First-principles data

the reaction CoCp(CO)2* → Co(CO)2* + (Cp)* on Si-terminated CoSi2(111) precovered with 3.4 (Cp) per nm², 1.49 nm² cell by r²SCAN+rVV10//rev-vdW-DF2 (remark: the same calculation in rev-vdW-DF2 missed its lab check on clean surfaces' barriers; the barrier may be far too high, as the path may not begin at the reactant's lowest pose; the layer rearranges into a higher form than its reference, and a lower one may exist; the search may have missed a lower arrangement of the layer; DFT didn't follow the whole path; it binds differently on the clean surface; the clean surface's value is doubtful) => transition-state energy relative to that on the clean surface, both referenced to the gas phase 2.14 eV
reaction Mo((CH3)3CN)2(N(CH3)2)2* → Mo((CH3)3CN)2(N(CH3)2)* + N(CH3)2* on Mo(321) precovered with 3.0 N(CH3)2 per nm², 1.67 nm² cell by optB88-vdW//rev-vdW-DF2 (remark: the same calculation in rev-vdW-DF2 missed its lab check on clean surfaces' barriers; it binds differently on the clean surface) => transition-state energy relative to that on the clean surface, both referenced to the gas phase 4.70 eV
the reaction Cu(dmap)2* → Cu(dmap)* + dmap* on Al-terminated θ-CuAl2(001) precovered with 2.7 CH3CH(CH2)CH3 per nm², 1.83 nm² cell, dmap: 1-dimethylamino-2-propoxide by RPBE//rev-vdW-DF2 (remark: the surface itself rearranges; the layer rearranges into a higher form than its reference, and a lower one may exist; the search may have missed a lower arrangement of the layer; it binds differently on the clean surface; the clean surface's value is doubtful; the top lies below the separated reactants or products) => transition-state energy relative to that on the clean surface, both referenced to the gas phase 2.59 eV
the reaction CH3OH* → CH3O* + H* on Ru(10-15) precovered with 1.2 chd per nm², 1.69 nm² cell, chd: 1,3-cyclohexadiene by optB88-vdW//rev-vdW-DF2 (remark: the same calculation in rev-vdW-DF2 missed its lab check on clean surfaces' barriers; the clean surface's cell may differ in width) => transition-state energy relative to that on the clean surface, both referenced to the gas phase 0.32 eV
elementary step Ir(acac)(CO)2* → Ir(CO)2* + acac* on Ir(211) predosed with Si to 2.2 per nm², 1.82 nm² cell, acac: acetylacetonate by r²SCAN+rVV10//rev-vdW-DF2 (remark: the same calculation in rev-vdW-DF2 missed its lab check on clean surfaces' barriers; the saddle has no imaginary mode on a rigid slab; it binds differently on the clean surface) => transition-state energy relative to that on the clean surface, both referenced to the gas phase 1.69 eV
Ru(CO)4* dissociation to Ru(CO)3* and CO* on Al-precovered, Al-terminated RuAl(100) (14.9 added atoms/nm²), 1.07 nm² cell by r²SCAN+rVV10//rev-vdW-DF2 (remark: the same calculation in rev-vdW-DF2 missed its lab check on clean surfaces' barriers; the layer is metastable; the clean surface's value is doubtful) => transition-state energy relative to that on the clean surface, both referenced to the gas phase -0.65 eV
elementary step SiH3Cl* → SiH2Cl* + H* on the Si termination of TaSi2(10-12) at 15.7 nm⁻² F precoverage, 1.53 nm² cell by optB88-vdW//rev-vdW-DF2 (remark: the same calculation in rev-vdW-DF2 missed its lab check on clean surfaces' barriers; the layer has a lower arrangement that the search missed; the surface itself rearranges; counts from the reactant's rearranged layer; the top may be too high, as its layer is in a higher form than the reactant's; the search may have missed a lower arrangement of the layer; may include a further rebuilding of the surface; the saddle is mainly another motion than the bond's breaking; it binds differently on the clean surface) => transition-state energy relative to that on the clean surface, both referenced to the gas phase 1.69 eV
reaction SiH2I2* → SiHI2* + H* on Si-terminated tetragonal MoSi2(112) precovered with 3.6 (Cp) per nm², 1.65 nm² cell by r²SCAN+rVV10//rev-vdW-DF2 (remark: the same calculation in rev-vdW-DF2 missed its lab check on clean surfaces' barriers; the layer rearranges into a higher form than its reference, and a lower one may exist; the search may have missed a lower arrangement of the layer; the barrier may be too low, as DFT didn't follow the whole path; the clean surface was searched harder than the layer; the clean surface's cell may differ in width) => transition-state energy relative to that on the clean surface, both referenced to the gas phase 1.39 eV